compound; space group; functional; result
Ca5Sn2Te2; Cmce; r²SCAN+rVV10 shifted to the HSE06 gap; "zero-frequency electronic refractive index 3.28; high-frequency dielectric constant 10.7; index of refraction at 589 nm 3.76; Δn (long-wavelength limit) 0.241; birefringence (λ = 589 nm) 0.294; direct absorption edge (α = 1 μm⁻¹) 1.43 eV"
TlYZnSe3 (thallium yttrium zinc selenide); Cmcm, #63; r²SCAN with spin–orbit coupling; "magnitude of the valence-band spin splitting 0.00 meV; valence-band spin-splitting strength α_v 0.00 eV Å; conduction-electron spin splitting 0.00 meV; conduction-band spin-splitting constant α 0.00 eV Å"
intermetallic Y2NiRu; Amm2, #38; r2SCAN; "Y 4d partial density of states at the Fermi level per eV per Y atom 0.33; Ni 3d partial density of states at the Fermi level per eV per Ni atom 0.43; Ru 4d partial density of states at the Fermi level per eV per Ru atom 0.86"
Zr2Ni2InSb (zirconium nickel indium antimonide); I-42d, #122; r2SCAN; "principal component of the electric field gradient at the antimony site 2.14 ×10²¹ V/m²; η_Q(Sb) 0.00; unsigned quadrupole coupling constant (QCC) of Sb 28.1 MHz; highest Sb NQR frequency 8.42 MHz"
intermetallic HfNbAl; Imma, #74; r2SCAN; "imaginary part of the interband dielectric function at 0.5 eV 74; imaginary part of the interband dielectric function at 0.75 eV 52; imaginary part of the interband dielectric function at 1 eV 39; imaginary part of the interband dielectric function at 1.25 eV 31; imaginary part of the interband dielectric function at 1.5 eV 28; imaginary part of the interband dielectric function at 2 eV 23"
intermetallic ScFe12; I4/mmm, #139; r2SCAN; net magnetization 2.33 μ_B/atom
C6H10N2O4; Ibam, #72; r²SCAN+rVV10 shifted to the HSE06 gap; "index of refraction for a-polarized light (589 nm) 2.41; n_b(589 nm) 2.08; index of refraction for c-polarized light (589 nm) 1.88"
intermetallic RhCu; P4/nmm, #129; r2SCAN; ρλ figure of merit along the worst transport axis 9.95 ×10⁻¹⁶ Ω m²
YBiO2S; P21/m, #11; r2SCAN; average electron effective mass 0.77 m_0
Ba2La3Se6 (barium lanthanum selenide); C2/m, #12; r²SCAN+rVV10; "Ba 5d partial density of states at the Fermi level per eV per Ba atom 0.47; La 5d partial density of states at the Fermi level per eV per La atom 0.67; La 4f partial density of states at the Fermi level per eV per La atom 0.078; Se 4p partial density of states at the Fermi level per eV per Se atom 0.039"
intermetallic Y2AgZn7; P-4m2, #115; r2SCAN; "average Bader volume per Y atom 16.8 Å^3; average Bader volume per Ag atom 21.8 Å^3; average Bader volume per Zn atom 17.9 Å^3"
intermetallic BaPd2Zn2; I4/mmm, #139; r2SCAN; "shortest Pd–Zn distance 2.56 Å; shortest Ba–Pd distance 3.42 Å"